According to PBEsol+DMFT, zinc blende MnTe (remark: not the ground state) has a largest lasting moment of a d shell in the paramagnet of 4.826 μB and a largest instantaneous moment of a d shell of 4.843 μB.
According to PBEsol+DMFT, Mo2O3 (space group R-3c) (+1.5% uniaxial strain along [11-20], other dimensions held) has a largest lasting moment of a d shell in the paramagnet of 0.000 μB, a largest instantaneous moment of a d shell of 1.632 μB and a mass enhancement of the quasiparticles of 1.146.
According to PBEsol+DMFT, V3In (space group Pm-3n) (at 6 GPa) has a largest lasting moment of a d shell in the paramagnet of 0.567 μB, a largest instantaneous moment of a d shell of 1.998 μB and a mass enhancement of the quasiparticles of 1.534.
At the PBEsol+DMFT level, Mn$_5$Si (manganese silicide) (space group Cmmm) shows a largest lasting moment of a d shell in the paramagnet of 2.396 μB and a largest instantaneous moment of a d shell of 2.843 μB.